First-principles data

Formula  Symmetry  System  Theory  E_vac − EF [eV]
ScZrCoSi2  No. 12  (20-1)-oriented surface  DFT (r2SCAN)  3.23
ScGeO  No. 129  (101)-oriented surface  DFT (r2SCAN)  4.30
Y5Al3C4  P4/mbm  (110) surface  r²SCAN+rVV10  3.67
HfAsSe  No. 71  (011)-oriented surface  r²SCAN+rVV10  5.05